1. RhCo [#166], substitutional gold on the rhodium site, 1/16 substitution: DFT (PBE) electronic density of states near the Fermi level (within about 0.4 eV) 1.359 states/eV per atom, near-EF spin polarization -35.14 %, maximum spin magnetic moment on a single atom 1.962 μB
2. Mo₃CrN₄ [#187], substitutional copper on the chromium site, 1/4 substitution: DFT (PBE) (remark: doubtful: it includes the strain energy of another functional's geometry) substitution energy E_sub 2.44 eV